{"formula": "Pb3Zr2O7", "sg": "I4/mmm, tetragonal", "xc": "DFT-PBEsol", "CBM effective mass [m0]": 0.40}
{"formula": "Mg2AsI", "sg": "R3m, rhombohedral", "xc": "PBEsol+D3", "CBM effective mass [m0]": 0.15}
{"formula": "SrAl2B2O7", "sg": "R32", "xc": "DFT (LDA)", "CBM effective mass [m0]": 0.54}
{"formula": "Sr3O2Se", "sg": "I4/mmm, tetragonal", "xc": "DFT-PBEsol", "CBM effective mass [m0]": 0.36}
{"formula": "Pb2TiHfO6", "sg": "P4/mmm", "case": "at 2 GPa", "xc": "GLLB-SC", "remark": "doubtful", "CBM effective mass [m0]": 0.97}
{"formula": "ordered In0.75Al0.25N", "sg": "Pc, monoclinic", "xc": "DFT-PBEsol", "CBM effective mass [m0]": 0.07}
{"formula": "BiInGa2O6", "sg": "R3, rhombohedral", "case": "shear strain of +2.4% between the [1-100] and [0001] directions", "xc": "DFT-PBEsol", "CBM effective mass [m0]": 0.56}
{"formula": "ordered Ge0.5Sn0.5O", "sg": "Imma, orthorhombic", "xc": "AM05", "CBM effective mass [m0]": 0.37}
{"formula": "KScZr2O6", "sg": "P4/mmm", "xc": "DFT-PBE", "CBM effective mass [m0]": 0.90}
{"formula": "W4S3Se4Te", "sg": "Cm, monoclinic", "xc": "rev-vdW-DF2", "remark": "doubtful", "CBM effective mass [m0]": 0.55}
{"formula": "CdHgZn2S4", "sg": "Cm, monoclinic", "case": "under biaxial strain of -3.6% in the (010) plane, other dimensions fixed", "xc": "DFT-r2SCAN", "CBM effective mass [m0]": 0.17}
{"formula": "SnPtS4", "sg": "P-3m1, trigonal", "case": "+2% biaxial strain parallel to (0001)", "xc": "PBE+D3(BJ)", "CBM effective mass [m0]": 0.39}
{"formula": "ordered In0.5Al0.5N", "sg": "Cm, monoclinic", "xc": "LAK", "CBM effective mass [m0]": 0.22}
{"formula": "CaIn2Se4", "sg": "I-42m", "xc": "LAK", "CBM effective mass [m0]": 0.21}
{"formula": "MgHfTiO5", "sg": "Amm2, orthorhombic", "xc": "DFT-PBEsol", "remark": "doubtful", "CBM effective mass [m0]": 3.04}
{"formula": "ordered In0.5Al0.5P", "sg": "R3m, rhombohedral", "case": "with the lattice vectors of GaAlP2", "xc": "DFT-r2SCAN", "CBM effective mass [m0]": 0.33}
{"formula": "Pb2HfZrO6", "sg": "Fm-3m, cubic", "xc": "DFT (LDA)", "CBM effective mass [m0]": 0.27}
{"formula": "BaPbZr2O6", "sg": "P4/mmm, tetragonal", "case": "+0.5% biaxial strain parallel to (001)", "xc": "DFT (LDA)", "remark": "doubtful", "CBM effective mass [m0]": 0.52}
{"formula": "Pb2ZrTiO6", "sg": "P4/mmm", "xc": "DFT-PBE", "remark": "doubtful", "CBM effective mass [m0]": 0.28}
{"formula": "InTe", "sg": "P-6m2", "case": "-1.5% biaxial strain in the (0001) plane", "xc": "PBE+D4", "remark": "doubtful", "CBM effective mass [m0]": 0.07, "experiment": "unstrained InTe (tetragonal, I4/mcm): electron mass 0.09 m_e"}
{"formula": "lonsdaleite (C)", "sg": "P6_3/mmc, hexagonal", "case": "+2% biaxial strain parallel to (0001)", "xc": "DFT-PBE", "CBM effective mass [m0]": 0.39, "experiment": "unstrained C (diamond, Fd-3m): electron mass 0.386 m_e (single crystal, conductivity, time-resolved cyclotron resonance)"}
{"formula": "Cs4SnO4", "sg": "C2/c, monoclinic", "xc": "DFT-PBE", "CBM effective mass [m0]": 0.38}
{"formula": "K3Cl2Br", "sg": "P-3m1, trigonal", "case": "-1% biaxial strain parallel to (0001)", "xc": "DFT-PBE", "CBM effective mass [m0]": 0.39}
{"formula": "NaLaHfTiO6", "sg": "F-43m, cubic", "xc": "DFT-r2SCAN", "remark": "doubtful", "CBM effective mass [m0]": 0.67}